Ag3 Cd1 (P63/mmc) was studied in DFT (PBE), where its mean density of states in a window of roughly ±0.2 eV centred on EF equals 0.225 states/eV per atom.
As measured, bulk ScRh (CsCl type, Pm-3m) has a band gap of 0 eV (a metal, no gap). A (110)-oriented surface of B2 ScRh (6.8 Å film) was studied in DFT (r2SCAN), where its calculated electronic band gap equals 0.00 eV.
An ultrathin sheet of Mo1 Se1 Te1 (P-3m1) (1 layer) was studied in DFT-LDA (remark: doubtful), where its ionization potential (IP) equals 5.76 eV.
A (001)-oriented surface of B1 zinc monoxide (6.4 Å film) was studied in PET-OMAD-S (machine-learned potential), where its γ_surf equals 0.70 J/m².
Within DFT (PBEsol), As1 Ga1 In1 P1 (Pmn21) is found to have a crystal density of 5.031 g/cm³, a mean nearest-neighbour (NN) spacing of 2.423 Å, a cell parameter a of 4.080 Å, a lattice parameter b of 8.153 Å, a unit-cell edge length c of 5.764 Å and an avg. distance from P to its 4 NNs of 2.490 Å.
Within PBE+D3(BJ), H16As3PF4 (Cm) is found to have a volume of 24.8 Å^3/atom.
A neutral H interstitial in GeSi3C3Sn (R3m) (32-atom cell) was studied in DFT (PBEsol), where its maximum change in position of a host atom equals 0.295 Å.
Within PET-OMAD-S (machine-learned potential), a neutral N vacancy in In2NP (P3m1) (36-atom cell, from the pure elements) is found to have a formation energy E_f of 0.51 eV.